DFT results

According to HSEsol, the Pd (0001) surface (R-3m, rhombohedral) (6.8 Å thick film) has an electronic density of states near the Fermi level (within about 0.2 eV) of 1.136 states/eV per atom.

At the HSE06 hybrid DFT level, the GaRhFeRu (110) surface (F-43m, cubic) (6.3 Å thick film) shows an electronic density of states near the Fermi level (within about 0.2 eV) of 0.340 states/eV per atom, a spin polarisation near the Fermi level of -6.19 % and a maximum spin magnetic moment on a single atom of 3.621 μ_B.

According to DFT-LDA, the La3NTeSe (110) surface (P2_1/m, monoclinic) (3.8 Å thick film) has an electronic density of states near the Fermi level (within about 0.2 eV) of 0.911 states/eV per atom.

At the LDA+SOC level, the AlIn4Ti5 (101) surface (P4/mmm, tetragonal) (8.7 Å thick film) shows an electronic density of states near the Fermi level (within about 0.2 eV) of 1.182 states/eV per atom.

According to r2SCAN+SOC, the (10-10) surface of Hf6ZnSn2 (P-62m) (6.6 Å film) has an electronic density of states near the Fermi level (within about 0.2 eV) of 1.299 states/eV per atom.

According to r2SCAN+D3(BJ), Mo2Se3Te (Pm, monoclinic) has an electronic density of states near the Fermi level (within about 0.2 eV) of 0.172 states/eV per atom.

At the GGA-PBEsol level, the BiPdMg2 (110) surface (P4/mmm, tetragonal) (4.6 Å thick film) shows an electronic density of states near the Fermi level (within about 0.2 eV) of 0.312 states/eV per atom.

At the MS-PBEl level, the RuBe2 (10-10) surface (P6_3/mmc, hexagonal) (11.2 Å thick film) shows an electronic density of states near the Fermi level (within about 0.2 eV) of 0.671 states/eV per atom.

According to r2SCAN meta-GGA, the (11-20) surface of SrMgAuAg (R3m) (11.7 Å film) has an electronic density of states near the Fermi level (within about 0.2 eV) of 0.380 states/eV per atom.

At the r2SCAN+rVV10 level, the Ga2Pt2Ca (100) surface (I4/mmm, tetragonal) (8.2 Å thick film) shows an electronic density of states near the Fermi level (within about 0.2 eV) of 0.407 states/eV per atom.

At the HSE06 hybrid DFT level, the (101) surface of Ca3Ag2 (P4/mbm) (11.4 Å film) shows an electronic density of states near the Fermi level (within about 0.2 eV) of 0.569 states/eV per atom.

At the r2SCAN-L level, a (001)-oriented film of In2PdCa (≈8-Å-thick layer) shows an electronic density of states near the Fermi level (within about 0.2 eV) of 0.713 states/eV per atom.

According to HSE06 hybrid DFT, a (001)-oriented film of MnAsSe (slab thickness of about 8 Å, indexed in the ordered cell, As atoms nearest the surface replaced with P) has an electronic density of states near the Fermi level (within about 0.2 eV) of 0.193 states/eV per atom, a spin polarisation near the Fermi level of 64.77 % and a maximum spin magnetic moment on a single atom of 3.772 μ_B.

At the GGA-PBEsol level, Zr2AlN (R-3m) shows an electronic density of states near the Fermi level (within about 0.2 eV) of 0.376 states/eV per atom and an average Fermi velocity of 4.389 10⁵ m/s.

According to r2SCAN+SOC, SnGaIrCa (Cmc2_1, orthorhombic) has an electronic density of states near the Fermi level (within about 0.2 eV) of 0.439 states/eV per atom.

At the GGA-PBEsol level, the (100) surface of Nb2Pd (I4/mcm) (9.5 Å film) shows an electronic density of states near the Fermi level (within about 0.2 eV) of 1.156 states/eV per atom.

According to optB88-vdW, Ga2Au2ScY (P-3m1, trigonal) has an electronic density of states near the Fermi level (within about 0.2 eV) of 0.415 states/eV per atom.

According to DFT-LDA, NiPd2 (I4/mmm, tetragonal) has an electronic density of states near the Fermi level (within about 0.2 eV) of 1.654 states/eV per atom, an average Fermi velocity of 2.697 10⁵ m/s, a spin polarisation near the Fermi level of -65.63 % and a maximum spin magnetic moment on a single atom of 0.852 μ_B.

At the PBEsol+SOC level, the NiCo (11-20) surface (P-6m2, hexagonal) (3.7 Å thick film) shows an electronic density of states near the Fermi level (within about 0.2 eV) of 1.783 states/eV per atom, a maximum spin magnetic moment on a single atom of 1.925 μ_B and a magnitude of the largest atomic orbital magnetic moment of 0.100 μ_B.

At the MVS level, the Zr8Sc (001) surface (I4/mmm, tetragonal) (8.8 Å thick film) shows an electronic density of states near the Fermi level (within about 0.2 eV) of 1.583 states/eV per atom.

At the DFT-LDA level, the ZnNi2Mn (110) surface (Fm-3m, cubic) (8.0 Å thick film) shows an electronic density of states near the Fermi level (within about 0.2 eV) of 0.605 states/eV per atom and a maximum spin magnetic moment on a single atom of 3.532 μ_B.

At the mBEEF level, the Ru3NbGe2 (101) surface (P4/mmm, tetragonal) (5.7 Å thick film) shows an electronic density of states near the Fermi level (within about 0.2 eV) of 0.662 states/eV per atom.

At the GGA-PBEsol level, FeTaZr2 (P4mm, tetragonal) shows an electronic density of states near the Fermi level (within about 0.2 eV) of 1.004 states/eV per atom, an average Fermi velocity of 2.822 10⁵ m/s, a spin polarisation near the Fermi level of 3.19 %, an isotropic shear modulus μ (Hill approximation) of 45.60 GPa, a Young's modulus E in the Hill approximation of 123.3 GPa and a stiffness matrix element C11 of 230.4 GPa.

At the PBEsol+D4 level, a (010)-oriented film of Ga (approx. thickness 12 Å, In instead of the outermost Ga) (remark: doubtful) shows an electronic density of states near the Fermi level (within about 0.2 eV) of 0.388 states/eV per atom.